Relaxed structures from a DFT study of these cases:
- an Al dangling bond (backed by three N) with added F near the interface of Si3N4 on the polar faces of Al0.25Ga0.75N
- an Al dangling bond (backed by three N) near the interface of Si3N4 on the polar faces of Al0.25Ga0.75N

They can include metastable forms and reference structures, such as a clean host or a free molecule. Learned potentials proposed many of the starting structures, and made any amorphous part.

A periodic cell (Al20FGa55H21N146Si50, charge +2, net moment 1 μB), relaxed in r2SCAN:
293
Lattice="11.4786 0 0 -0.4415 11.4701 0 -0.3003 -0.2072 23.7841" pbc="T T T"
N 10.193 1.205 0.462
N 0.028 6.629 0.511
N 9.184 4.402 0.662
N 6.097 5.037 0.75
N 6.99 1.993 0.781
N 3.844 2.713 0.808
N 0.732 3.515 0.811
N 2.139 8.929 0.8
N 10.569 9.689 0.805
N 4.309 11.086 0.77
N 1.641 0.431 0.943
N 8.298 7.379 0.892
N 5.251 8.056 0.887
N 7.47 10.452 0.982
Ga 8.747 2.495 1.224
Al 0.384 1.667 1.338
Ga 1.696 7.143 1.322
Ga 10.123 7.875 1.309
Al 9.252 10.981 1.289
Ga 6.534 0.292 1.414
Ga 3.368 0.887 1.424
Ga 5.695 3.199 1.378
Ga 2.531 3.959 1.419
Ga 10.945 4.872 1.384
Ga 7.867 5.576 1.415
N 3.087 5.814 1.432
Al 4.853 6.295 1.424
Al 0.836 10.208 1.405
Ga 7.012 8.668 1.506
Ga 3.912 9.348 1.483
N 8.785 2.513 3.245
N 9.24 10.947 3.21
N 0.329 1.727 3.258
N 5.656 3.347 3.346
N 10.982 4.842 3.304
N 7.92 5.546 3.338
Al 2.724 5.746 3.329
N 1.575 7.18 3.329
N 10.071 7.869 3.272
N 0.869 10.087 3.318
N 6.522 0.215 3.364
N 3.494 0.966 3.377
N 2.479 3.925 3.377
N 5.191 6.443 3.386
N 7.007 8.687 3.415
N 3.896 9.311 3.411
Ga 1.682 0.451 3.909
Ga 10.081 1.231 3.936
Ga 6.995 2.012 3.924
Ga 9.24 4.265 3.947
Ga 10.549 9.662 3.92
Ga 3.902 2.764 3.986
Ga 0.739 3.459 3.978
Al 6.274 4.988 3.998
Ga -0.131 6.625 4.003
Ga 8.327 7.365 3.965
Al 5.321 8.249 4.04
Al 2.126 8.855 3.998
Ga 7.489 10.483 3.961
Ga 4.339 11.163 4.028
N 4.184 6.15 4.346
N 1.695 0.468 5.889
N 10.082 1.225 5.888
N 6.98 1.959 5.894
N 3.899 2.773 5.927
N 0.742 3.52 5.931
N 9.277 4.286 5.897
N 6.218 5.002 5.859
N -0.084 6.565 5.949
N 8.326 7.371 5.902
N 5.247 8.219 5.896
N 2.165 8.828 5.9
N 10.538 9.66 5.876
N 7.436 10.482 5.913
N 4.365 11.134 5.977
F 2.615 5.796 6.183
Ga 4.961 6.372 6.367
Al 6.549 0.218 6.539
Ga 8.755 2.496 6.524
Ga 7.947 5.561 6.527
Ga 7.025 8.691 6.537
Al 3.891 9.379 6.543
Ga 3.458 0.942 6.577
Ga 0.345 1.697 6.583
Ga 5.687 3.253 6.56
Ga 2.473 3.789 6.649
Al 10.972 4.798 6.555
Al 1.553 7.199 6.589
Ga 10.077 7.902 6.552
Ga 0.821 10.164 6.563
Ga 9.212 10.925 6.559
N 4.802 6.31 8.346
N 6.531 0.216 8.436
N 10.988 4.79 8.437
N 7.831 5.559 8.442
N 1.691 7.118 8.422
N 3.907 9.333 8.416
N 3.417 1.003 8.528
N 0.407 1.698 8.54
N 8.751 2.502 8.458
N 5.622 3.281 8.496
N 2.593 3.984 8.525
N 10.096 7.919 8.483
N 6.945 8.63 8.458
N 0.839 10.197 8.525
N 9.207 10.915 8.501
Al 6.096 5.037 9.032
Ga 8.309 7.365 9.044
Al 5.21 8.087 9.008
Ga 10.073 1.232 9.137
Ga 6.979 1.995 9.112
Al 3.907 2.742 9.146
Ga 9.19 4.306 9.058
Ga 3.013 5.824 9.073
Ga -0.072 6.602 9.074
Ga 7.423 10.415 9.11
Ga 4.31 11.134 9.086
Al 1.712 0.454 9.192
Ga 0.807 3.507 9.193
Ga 2.145 8.878 9.151
Ga 10.552 9.7 9.219
N 6.116 5.006 10.923
N 8.339 7.379 10.938
N 5.2 8.072 10.893
N 3.901 2.756 11.024
N 9.185 4.309 10.968
N 2.961 5.836 11.015
N -0.029 6.637 10.975
N 4.258 11.045 11.015
N 1.681 0.45 11.104
N 10.06 1.292 11.069
N 7.034 1.981 11.07
N 2.174 8.806 11.095
N 7.423 10.41 11.058
N 0.806 3.488 11.163
N 10.553 9.755 11.222
Ga 6.459 0.168 11.607
Al 8.78 2.575 11.601
Ga 5.668 3.232 11.647
Ga 10.953 4.863 11.563
Ga 7.847 5.618 11.596
Ga 4.775 6.268 11.563
Ga 10.091 7.903 11.627
Ga 6.972 8.591 11.569
Al 3.928 9.259 11.616
Ga 3.467 0.958 11.74
Al 0.343 1.693 11.685
Al 1.666 7.065 11.686
Ga 2.602 4.054 11.799
Ga 9.122 11.022 11.789
Ga 0.939 10.114 11.898
H 3.685 1.108 13.308
H 0.213 1.476 13.256
N 6.092 0.012 13.432
N 8.938 2.943 13.401
N 10.786 5.198 13.474
N 8.066 5.765 13.505
N 5.004 6.106 13.451
N 9.989 7.815 13.509
N 6.974 8.278 13.451
N 1.394 7.145 13.551
N 4.059 8.689 13.555
N 5.58 3.142 13.73
N 2.953 4.275 13.661
N 9.024 -0.011 13.81
N 1.573 9.827 13.819
H 6.552 3.394 13.949
H -0.025 4.53 13.897
Si 9.138 4.563 13.955
Si 8.39 7.412 14.015
Si 5.486 7.614 14.048
H 4.261 9.623 13.952
Si -0.214 6.839 14.127
Si 4.557 4.654 14.218
H 0.442 2.643 14.306
Si 2.382 8.338 14.321
H 9.323 10.966 14.367
Si 5.615 1.344 14.467
Si 6.957 11.177 14.492
Si 8.841 1.718 14.581
N 0.55 3.386 15.009
Si 2.173 3.894 15.125
Si 0.896 10.603 15.113
N 7.265 1.379 15.159
N 1.527 0.805 15.38
N 10.67 10.646 15.533
N 9.198 4.316 15.62
N 3.375 2.737 15.71
N 8.462 7.85 15.718
N 4.662 0.463 15.777
N 10.096 1.833 15.78
N 5.687 7.647 15.757
N 6.587 10.169 15.791
N 4.714 4.835 15.948
N -0.38 6.79 15.876
Si 10.616 3.455 16.038
N 2.807 8.043 16.008
Si -0.098 0.805 16.14
Si 3.026 1.175 16.145
H 9.04 5.109 16.229
N 1.953 5.249 16.249
Si 7.034 8.581 16.298
Si 4.371 7.925 16.75
Si 4.545 3.343 16.843
Si 9.806 7.581 16.751
N 1.284 10.02 16.752
Si 5.268 10.857 16.78
H 6.433 2.067 16.93
Si 0.504 5.748 17.007
Si 3.446 5.391 17.053
Si -0.367 10.192 17.151
N 4.246 9.571 17.391
N 11.079 4.207 17.478
Si 2.51 9.164 17.451
N 5.705 2.365 17.587
H 6.81 6.036 17.691
N 2.6 1.347 17.795
N 10.302 8.91 17.797
N -0.142 0.309 17.865
N 9.401 6.429 17.944
N 6.862 0.114 18.031
N 4.054 6.699 17.954
N 7.084 8.758 18.01
N 3.499 4.003 18.06
H 2.029 0.614 18.19
N 0.611 6.74 18.447
H 8.766 2.135 18.471
Si 7.93 5.986 18.645
Si 7.377 10.351 18.734
Si 2.666 2.732 18.788
Si 10.069 3.88 18.913
Si 5.933 1.267 19.004
N 9.642 2.199 18.986
N 8.36 4.423 19.198
Si 10.569 6.508 19.223
N 2.111 8.846 19.192
Si 10.359 0.676 19.269
N 8.98 10.662 19.367
Si 10.115 9.29 19.497
Si 6.5 8.118 19.567
Si 4.275 6.278 19.67
N 4.984 -0.065 19.81
N 1.287 3.024 19.817
Si 1.611 7.266 19.788
N 10.933 4.977 19.945
N 3.785 2.312 20.002
N 5.429 4.906 20.027
N 2.569 5.857 20.137
N 7.497 6.856 20.101
N 4.894 7.919 20.129
N 6.39 2.473 20.234
N 9.906 7.765 20.176
N 6.639 9.746 20.173
Si 7.109 4.038 20.28
N 2.144 0.31 20.364
Si 1.717 10.057 20.433
Si 1.135 4.653 20.457
N -0.026 9.879 20.463
Si 3.775 0.741 20.638
Si 4.889 3.372 20.601
Si 4.784 9.728 20.651
Si 1.128 1.588 20.893
N 10.988 0.929 20.994
H -0.386 10.694 20.976
Si 8.691 7.371 21.311
N 0.712 7.37 21.421
H 0.174 8.238 21.377
N 3.139 9.867 21.536
Si 7.265 10.082 21.764
N 8.366 0.277 22.003
N 7.35 4.314 22.028
N 0.796 4.832 22.192
N 9.542 6.022 22.208
N 8.207 8.736 22.186
H 7.554 0.833 22.295
N 4.08 0.937 22.323
Si 9.805 1.25 22.342
N 4.502 3.66 22.268
N 5.535 10.135 22.267
N 1.666 2.29 22.388
N 10.107 3.034 22.359
H 5.47 6.151 22.394
Si -0.175 6.238 22.46
Si 8.961 4.4 22.665
Si 5.778 4.752 22.762
Si 4.054 10.822 22.794
Si 3.425 2.404 22.861
Si 0.359 3.342 22.863
H 1.916 8.738 23.562
H 10.221 9.46 23.564
H 7.944 7.342 23.663
H 4.995 7.936 23.651
H 6.962 10.183 23.78

A periodic cell (Al20FGa55H21N146Si50, net moment 1 μB), relaxed in r2SCAN:
293
Lattice="11.4786 0 0 -0.4415 11.4701 0 -0.3003 -0.2072 23.7841" pbc="T T T"
H 7.283 10.303 0.015
N 10.197 1.2 0.473
N 0.011 6.629 0.504
N 9.173 4.405 0.667
N 6.106 5.012 0.725
N 4.31 11.114 0.744
N 6.995 1.981 0.756
N 3.831 2.728 0.818
N 0.75 3.522 0.835
N 5.241 8.054 0.847
N 2.124 8.912 0.789
N 10.563 9.683 0.818
N 1.637 0.42 0.934
N 8.284 7.373 0.908
N 3.08 5.81 1
N 7.467 10.419 1
Ga 8.74 2.494 1.245
Ga 1.694 7.11 1.347
Ga 10.111 7.869 1.331
Al 9.247 10.966 1.319
Ga 6.543 0.283 1.419
Ga 3.36 0.895 1.437
Al 0.398 1.668 1.36
Ga 5.699 3.182 1.394
Ga 10.938 4.868 1.4
Ga 7.844 5.57 1.442
Al 4.856 6.282 1.407
Ga 3.908 9.366 1.446
Al 0.842 10.193 1.419
Ga 2.551 4.025 1.488
Ga 6.971 8.637 1.554
N 8.793 2.509 3.247
N 9.228 10.933 3.232
N 0.363 1.754 3.27
N 5.67 3.301 3.346
N 10.947 4.824 3.305
N 4.878 6.256 3.253
N 1.622 7.071 3.253
N 10.065 7.848 3.285
N 3.921 9.448 3.325
N 0.875 10.061 3.324
N 6.546 0.222 3.362
N 3.48 0.993 3.376
N 2.579 4.096 3.402
N 7.836 5.537 3.36
N 6.912 8.607 3.453
Ga 1.689 0.434 3.93
Ga 10.099 1.236 3.944
Ga 7.008 2.009 3.939
Al 6.1 5.035 3.949
Ga 10.556 9.645 3.935
Ga 3.905 2.773 3.999
Ga 0.8 3.52 3.977
Ga 9.197 4.275 3.957
Al 3.04 5.886 3.981
Ga -0.084 6.598 3.972
Ga 8.301 7.347 3.983
Al 5.143 8.081 4.026
Al 2.187 8.822 4.003
Ga 7.446 10.425 3.974
Ga 4.351 11.185 4.013
F 3.457 7.563 4.585
N 6.1 5.044 5.843
N 1.685 0.47 5.9
N 10.091 1.23 5.895
N 6.985 1.96 5.907
N 3.893 2.737 5.936
N 0.764 3.534 5.925
N 9.249 4.3 5.904
N 2.967 5.751 5.937
N -0.029 6.557 5.929
N 8.346 7.359 5.917
N 5.262 8.151 5.95
N 10.523 9.658 5.885
N 7.425 10.464 5.925
N 2.109 8.899 5.954
N 4.369 11.131 5.976
Al 6.543 0.212 6.534
Ga 8.759 2.5 6.519
Ga 5.664 3.263 6.536
Al 10.982 4.803 6.524
Ga 7.867 5.561 6.497
Ga 4.769 6.321 6.537
Al 1.718 7.093 6.519
Ga 10.12 7.875 6.532
Ga 7.005 8.652 6.532
Al 3.893 9.367 6.539
Ga 9.206 10.921 6.546
Ga 3.452 0.951 6.567
Ga 0.375 1.736 6.566
Ga 2.556 4.006 6.572
Ga 0.81 10.162 6.576
N 6.535 0.215 8.441
N 10.991 4.791 8.423
N 7.824 5.553 8.435
N 1.722 7.095 8.405
N 3.922 9.332 8.43
N 3.42 0.997 8.535
N 0.413 1.7 8.54
N 8.756 2.502 8.461
N 5.628 3.284 8.497
N 2.603 3.985 8.526
N 4.829 6.312 8.495
N 10.11 7.911 8.478
N 6.961 8.63 8.477
N 9.21 10.918 8.5
N 0.835 10.203 8.552
Ga 9.197 4.313 9.032
Ga -0.042 6.602 9.039
Ga 8.321 7.358 9.025
Al 5.228 8.092 9.033
Ga 10.085 1.235 9.119
Ga 6.979 1.998 9.095
Al 3.899 2.747 9.121
Al 6.107 5.031 9.059
Ga 3.019 5.807 9.096
Ga 2.149 8.863 9.119
Ga 7.43 10.412 9.096
Ga 4.308 11.134 9.075
Al 1.715 0.458 9.187
Ga 0.832 3.512 9.153
Ga 10.554 9.695 9.201
N 8.347 7.378 10.934
N 5.212 8.088 10.923
N 3.907 2.761 11.019
N 9.193 4.312 10.957
N 6.13 5 10.952
N 2.964 5.84 11.046
N -0.019 6.641 10.961
N 4.262 11.05 11.016
N 1.69 0.461 11.117
N 10.068 1.296 11.064
N 7.04 1.98 11.069
N 2.178 8.807 11.09
N 7.433 10.413 11.057
N 0.812 3.494 11.152
N 10.556 9.756 11.222
Ga 10.964 4.867 11.536
Ga 6.466 0.166 11.594
Al 8.785 2.579 11.585
Ga 5.674 3.23 11.639
Ga 7.861 5.619 11.59
Ga 4.783 6.273 11.557
Ga 10.099 7.902 11.611
Ga 6.985 8.596 11.565
Al 3.928 9.267 11.61
Ga 3.482 0.969 11.725
Al 0.348 1.708 11.672
Al 1.67 7.07 11.68
Ga 2.603 4.057 11.786
Ga 9.13 11.026 11.766
Ga 0.943 10.117 11.873
H 0.212 1.507 13.248
H 3.765 1.136 13.309
N 6.091 0 13.424
N 8.939 2.947 13.393
N 10.79 5.202 13.463
N 8.072 5.771 13.507
N 5.005 6.111 13.456
N 9.992 7.819 13.504
N 6.98 8.283 13.455
N 1.394 7.15 13.554
N 4.057 8.693 13.561
N 5.575 3.145 13.73
N 2.951 4.276 13.66
N 9.019 -0.001 13.811
N 1.575 9.832 13.82
H -0.019 4.535 13.878
Si 9.145 4.566 13.942
H 6.547 3.393 13.953
Si 8.394 7.416 14.009
Si 5.488 7.619 14.043
H 4.261 9.629 13.953
Si -0.214 6.842 14.12
Si 4.554 4.657 14.21
H 0.438 2.65 14.297
Si 2.382 8.344 14.317
Si 5.587 1.338 14.437
H 9.317 10.973 14.361
Si 6.953 11.185 14.486
Si 8.83 1.722 14.571
N 0.548 3.386 15.009
N 7.249 1.385 15.144
Si 2.17 3.897 15.119
Si 0.893 10.604 15.11
N 1.52 0.807 15.375
N 10.667 10.647 15.536
N 9.199 4.322 15.612
N 3.367 2.738 15.709
N 8.464 7.858 15.717
N 4.65 0.459 15.771
N 10.087 1.837 15.777
N 5.687 7.653 15.757
N 6.585 10.176 15.789
N 4.708 4.838 15.943
N -0.382 6.795 15.873
Si 10.613 3.457 16.032
N 2.804 8.047 16.01
Si -0.105 0.809 16.135
Si 3.018 1.176 16.141
H 9.044 5.118 16.215
N 1.948 5.254 16.245
Si 7.034 8.589 16.293
Si 4.37 7.93 16.747
Si 4.537 3.347 16.835
Si 9.806 7.588 16.75
N 1.283 10.027 16.754
Si 5.265 10.863 16.774
H 6.419 2.066 16.91
Si 3.442 5.397 17.047
Si 0.5 5.753 17.004
Si -0.367 10.2 17.154
Si 2.508 9.167 17.45
N 4.245 9.575 17.389
N 11.075 4.21 17.473
N 5.698 2.367 17.573
H 6.814 6.043 17.681
N 2.583 1.354 17.787
N 10.302 8.917 17.798
N -0.148 0.317 17.864
N 9.402 6.436 17.944
N 6.858 0.122 18.026
N 4.052 6.703 17.951
N 7.085 8.767 18.006
N 3.491 4.009 18.052
H 2.017 0.622 18.188
N 0.608 6.744 18.445
H 8.762 2.138 18.478
Si 7.928 5.992 18.641
Si 7.373 10.36 18.73
Si 2.661 2.738 18.782
Si 10.066 3.886 18.909
Si 5.92 1.277 18.996
N 9.642 2.206 18.985
N 8.358 4.427 19.186
Si 10.568 6.514 19.226
N 2.106 8.85 19.189
Si 10.36 0.684 19.278
N 8.977 10.67 19.365
Si 10.111 9.297 19.499
Si 6.5 8.128 19.567
Si 4.276 6.282 19.668
N 4.975 -0.057 19.795
N 1.289 3.031 19.819
Si 1.607 7.27 19.791
N 10.932 4.98 19.941
N 3.797 2.313 19.972
N 5.429 4.907 20.009
N 2.568 5.863 20.135
N 7.495 6.861 20.094
N 4.893 7.926 20.123
N 6.39 2.477 20.219
N 9.899 7.771 20.174
N 6.638 9.757 20.167
Si 7.112 4.037 20.276
N 2.137 0.323 20.357
Si 1.717 10.068 20.431
Si 1.131 4.657 20.466
N -0.027 9.887 20.458
Si 3.771 0.751 20.631
Si 4.887 3.377 20.593
Si 4.781 9.743 20.647
Si 1.123 1.598 20.902
N 10.986 0.935 20.998
H -0.387 10.7 20.974
Si 8.686 7.373 21.315
N 0.703 7.369 21.413
H 0.169 8.238 21.373
N 3.139 9.887 21.523
Si 7.259 10.097 21.766
N 8.368 0.284 22.015
N 7.356 4.306 22.013
N 0.788 4.838 22.193
N 9.534 6.021 22.197
N 8.198 8.745 22.171
N 4.077 0.959 22.306
N 4.495 3.665 22.252
N 5.531 10.156 22.25
H 7.57 0.821 22.377
Si 9.81 1.252 22.375
N 1.666 2.301 22.389
N 10.117 3.037 22.375
H 5.489 6.136 22.375
Si -0.184 6.243 22.479
Si 8.958 4.399 22.678
Si 5.785 4.74 22.763
Si 4.056 10.85 22.791
Si 3.421 2.418 22.879
Si 0.368 3.349 22.892
H 5.007 7.937 23.615
H 1.881 8.705 23.55
H 10.217 9.456 23.577
H 7.92 7.33 23.682

A periodic cell (Al20FGa55H21N146Si50, net moment 1 μB), relaxed in r2SCAN:
293
Lattice="11.4786 0 0 -0.4415 11.4701 0 -0.3003 -0.2072 23.7841" pbc="T T T"
H 7.262 10.32 0.011
N 10.19 1.202 0.466
N 0.027 6.641 0.511
N 9.152 4.402 0.652
N 6.987 1.977 0.757
N 3.846 2.701 0.798
N 0.739 3.52 0.816
N 6.076 5.027 0.753
N 2.128 8.938 0.779
N 10.556 9.689 0.807
N 4.306 11.082 0.763
N 1.633 0.433 0.917
N 8.289 7.371 0.902
N 5.231 8.038 0.895
N 3.066 5.801 1.007
N 7.461 10.422 0.996
Ga 8.733 2.494 1.241
Ga 10.118 7.871 1.328
Al 9.241 10.972 1.312
Ga 6.535 0.281 1.423
Ga 3.358 0.884 1.431
Al 0.391 1.676 1.352
Ga 5.695 3.18 1.396
Ga 2.556 3.992 1.44
Ga 10.921 4.869 1.377
Ga 7.835 5.572 1.442
Ga 1.719 7.139 1.351
Al 0.829 10.211 1.399
Al 4.817 6.281 1.475
Ga 6.983 8.637 1.542
Ga 3.898 9.342 1.489
N 8.781 2.507 3.243
N 9.218 10.942 3.225
N 0.353 1.754 3.261
N 5.684 3.313 3.348
N 2.651 3.981 3.316
N 10.884 4.843 3.252
N 1.751 7.208 3.263
N 10.08 7.863 3.279
N 0.851 10.102 3.307
N 6.528 0.208 3.365
N 3.495 0.935 3.372
N 7.792 5.558 3.358
N 4.77 6.314 3.363
N 6.928 8.61 3.443
N 3.904 9.333 3.408
Ga 1.68 0.459 3.929
Ga 10.097 1.246 3.945
Ga 7.007 2.008 3.94
Ga 9.175 4.288 3.937
Ga 10.541 9.659 3.932
Ga 3.935 2.724 3.975
Ga 0.804 3.529 3.973
Al 6.066 5.054 3.98
Al 2.946 5.802 4.007
Ga -0.049 6.619 3.989
Ga 8.321 7.348 3.982
Al 5.195 8.074 4.018
Al 2.138 8.892 3.976
Ga 7.45 10.433 3.97
Ga 4.351 11.142 4.037
F 1.312 5.346 4.662
N 1.697 0.448 5.897
N 10.09 1.228 5.895
N 6.991 1.963 5.906
N 3.901 2.752 5.921
N 9.26 4.306 5.89
N 6.128 5.048 5.862
N 8.319 7.376 5.916
N 5.2 8.143 5.893
N 2.165 8.85 5.883
N 10.527 9.675 5.882
N 7.418 10.464 5.919
N 0.765 3.468 5.974
N 3.109 5.879 5.959
N -0.096 6.638 5.997
N 4.37 11.132 5.987
Al 6.547 0.22 6.536
Ga 8.769 2.51 6.514
Ga 5.672 3.268 6.537
Ga 2.574 4.055 6.543
Al 10.997 4.813 6.518
Ga 7.892 5.564 6.499
Al 1.721 7.095 6.511
Ga 6.972 8.658 6.51
Al 3.892 9.365 6.526
Ga 9.204 10.929 6.546
Ga 3.452 0.968 6.566
Ga 0.38 1.707 6.589
Ga 4.834 6.339 6.57
Ga 10.084 7.911 6.563
Ga 0.831 10.137 6.551
N 6.538 0.221 8.44
N 10.998 4.797 8.424
N 7.837 5.56 8.438
N 1.728 7.104 8.401
N 3.924 9.332 8.418
N 3.425 1.006 8.531
N 8.762 2.51 8.459
N 5.636 3.291 8.497
N 2.619 4.007 8.504
N 4.857 6.328 8.522
N 10.094 7.933 8.506
N 6.946 8.636 8.456
N 0.849 10.194 8.53
N 9.211 10.924 8.499
N 0.418 1.688 8.56
Ga 9.209 4.319 9.034
Ga -0.043 6.614 9.027
Ga 8.31 7.368 9.03
Ga 10.086 1.24 9.123
Ga 6.986 2.004 9.094
Al 3.904 2.76 9.113
Ga 0.844 3.517 9.134
Al 6.123 5.036 9.068
Ga 3.032 5.821 9.091
Al 5.229 8.104 9.05
Ga 2.156 8.862 9.124
Ga 7.431 10.415 9.09
Ga 4.311 11.138 9.067
Al 1.724 0.453 9.184
Ga 10.559 9.706 9.204
N 8.342 7.385 10.938
N 5.215 8.099 10.934
N 3.91 2.767 11.013
N 9.198 4.317 10.959
N 6.137 5.002 10.959
N 2.97 5.846 11.043
N -0.016 6.648 10.955
N 4.266 11.054 11.01
N 1.698 0.458 11.114
N 10.07 1.3 11.067
N 7.043 1.983 11.068
N 0.821 3.499 11.139
N 2.184 8.812 11.092
N 7.437 10.415 11.052
N 10.562 9.764 11.223
Ga 10.971 4.872 11.528
Ga 6.47 0.17 11.589
Al 8.789 2.584 11.585
Ga 5.677 3.233 11.639
Ga 7.866 5.623 11.593
Ga 4.788 6.277 11.557
Ga 10.101 7.906 11.605
Ga 6.987 8.604 11.575
Al 3.931 9.276 11.619
Ga 3.488 0.974 11.716
Al 0.355 1.712 11.66
Al 1.673 7.074 11.678
Ga 2.606 4.063 11.781
Ga 9.134 11.031 11.767
Ga 0.947 10.12 11.878
H 0.225 1.515 13.239
H 3.778 1.141 13.304
N 6.093 -0.005 13.419
N 8.939 2.948 13.394
N 10.793 5.203 13.458
N 8.075 5.773 13.509
N 5.007 6.112 13.457
N 9.995 7.821 13.501
N 6.981 8.287 13.461
N 1.396 7.151 13.552
N 4.058 8.695 13.567
N 5.577 3.145 13.728
N 2.953 4.275 13.659
N 9.02 -0.002 13.81
N 1.577 9.832 13.822
H -0.015 4.536 13.874
Si 9.148 4.568 13.941
H 6.548 3.392 13.952
Si 8.398 7.418 14.01
Si 5.49 7.619 14.046
H 4.262 9.629 13.963
Si -0.212 6.842 14.117
Si 4.556 4.657 14.21
H 0.438 2.65 14.293
Si 2.384 8.343 14.319
Si 5.584 1.335 14.431
H 9.318 10.973 14.36
Si 6.953 11.183 14.485
Si 8.829 1.722 14.57
N 0.549 3.385 15.007
N 7.247 1.383 15.14
Si 2.171 3.895 15.117
Si 0.894 10.603 15.111
N 1.52 0.806 15.375
N 10.667 10.646 15.535
N 9.202 4.322 15.61
N 3.368 2.735 15.707
N 8.467 7.858 15.718
N 4.651 0.455 15.768
N 10.087 1.835 15.775
N 5.689 7.651 15.759
N 6.585 10.175 15.789
N 4.71 4.834 15.944
N -0.381 6.793 15.871
Si 10.614 3.456 16.03
N 2.804 8.045 16.011
Si -0.106 0.808 16.134
Si 3.02 1.174 16.14
H 9.048 5.119 16.213
N 1.949 5.25 16.246
Si 7.035 8.588 16.293
Si 9.808 7.585 16.75
Si 4.37 7.928 16.748
Si 4.539 3.342 16.834
N 1.284 10.026 16.754
Si 5.265 10.861 16.774
H 6.418 2.058 16.91
Si 3.444 5.392 17.048
Si 0.5 5.75 17.003
Si -0.367 10.199 17.154
Si 2.508 9.165 17.449
N 4.245 9.573 17.389
N 11.074 4.207 17.472
N 5.698 2.362 17.573
H 6.814 6.042 17.684
N 2.59 1.349 17.788
N 10.303 8.915 17.798
N -0.148 0.316 17.863
N 9.402 6.433 17.942
N 6.86 0.119 18.027
N 4.052 6.699 17.95
N 7.086 8.765 18.007
N 3.494 4.003 18.052
H 2.023 0.616 18.188
N 0.608 6.741 18.443
H 8.758 2.136 18.477
Si 7.929 5.99 18.642
Si 7.374 10.357 18.732
Si 2.663 2.733 18.783
Si 10.064 3.883 18.908
Si 5.923 1.274 18.998
N 9.639 2.203 18.982
N 8.356 4.427 19.193
Si 10.569 6.511 19.225
N 2.106 8.846 19.188
Si 10.358 0.682 19.275
N 8.977 10.667 19.364
Si 10.111 9.294 19.498
Si 6.501 8.124 19.567
Si 4.275 6.279 19.667
N 4.978 -0.064 19.797
N 1.287 3.027 19.813
Si 1.607 7.266 19.789
N 10.931 4.976 19.938
N 3.794 2.308 19.982
N 5.424 4.906 20.009
N 2.567 5.859 20.132
N 7.496 6.859 20.096
N 4.893 7.922 20.122
N 6.389 2.479 20.221
N 9.901 7.768 20.172
N 6.638 9.753 20.169
Si 7.104 4.044 20.28
N 2.139 0.314 20.356
Si 1.717 10.06 20.431
Si 1.13 4.653 20.462
N -0.028 9.884 20.459
Si 3.773 0.741 20.633
Si 4.886 3.375 20.596
Si 4.782 9.735 20.649
Si 1.124 1.592 20.897
N 10.985 0.932 20.994
H -0.387 10.699 20.972
Si 8.69 7.371 21.315
N 0.706 7.367 21.411
H 0.171 8.236 21.372
N 3.137 9.872 21.525
Si 7.26 10.091 21.767
N 8.364 0.28 22.01
N 7.339 4.319 22.019
N 0.788 4.835 22.188
N 9.539 6.021 22.201
N 8.203 8.742 22.172
N 4.08 0.937 22.309
N 4.494 3.659 22.255
N 5.53 10.142 22.255
H 7.564 0.819 22.364
Si 9.804 1.252 22.369
N 1.668 2.297 22.379
N 10.107 3.037 22.363
H 5.464 6.141 22.385
Si -0.176 6.244 22.482
Si 8.947 4.4 22.672
Si 5.765 4.748 22.78
Si 4.052 10.826 22.8
Si 3.426 2.4 22.868
Si 0.363 3.345 22.878
H 1.91 8.753 23.543
H 10.2 9.458 23.567
H 7.932 7.328 23.676
H 4.975 7.896 23.659
